Simulation summary

[DFT (r2SCAN)] MgPd6In5 (Cmmm, #65): ε2^inter(3 eV) = 8.5, ε2^inter(5 eV) = 6.5
[hybrid DFT (HSE06)] Sr4SbAsI2 (P2/m, #10): calculated bandgap energy = 1.71 eV
[DFT (r2SCAN)] HfOsGe (P-62m): number of electrons in occupied 5d states per Hf atom = 3.0, DOS-weighted average of E − EF over occupied Hf 5d states = -3.15 eV, number of electrons in occupied 5d states per Os atom = 7.1, DOS-weighted average of E − EF over occupied Os 5d states = -2.91 eV, number of electrons in occupied 4s states per Ge atom = 1.2, DOS-weighted average of E − EF over occupied Ge 4s states = -10.23 eV
[DFT (r2SCAN)] La2AgZn16 (R3m, #160): unscreened Drude plasma energy = 3.60 eV, lowest bulk plasmon energy = 12.20 eV, LSPR quality factor −ε′/ε″ (λ = 633 nm) = 0.18, opaque-surface solar absorptance α_sol = 33 %, visible light transmission (VLT) through a 10 nm film = 14 %, spectral width of the indefinite-permittivity range = 0.00 eV
[DFT (r2SCAN)] Co3Ru (P-6m2, #187) (remark: metallic, and in good metals electrons carry most of the heat): PBEsol Wiedemann-Franz electronic thermal conductivity κel at room temperature = 46 W m⁻¹ K⁻¹, B/G = 2.15, longitudinal sound velocity vL = 6.26 km s⁻¹, transverse elastic wave velocity vt = 3.36 km s⁻¹, mean sound velocity vm = 3.75 km s⁻¹, θD = 494 K, minimum lattice thermal conductivity = 1.4 W m⁻¹ K⁻¹
[hybrid DFT (HSE06)] K6CoF8 (R-3m): calculated smallest valence-to-conduction band separation at the same k-point = 4.67 eV
[r2SCAN+rVV10] KLaMgBr6 (P-31c): mean Bader effective charge QB of K = 0.86 e, mean Bader effective charge QB of La = 2.03 e, mean Bader effective charge QB of Mg = 1.72 e, mean Bader effective charge QB of Br = -0.77 e
[r2SCAN+rVV10] RbBe2Br5 (C2): calculated bandgap energy = 5.46 eV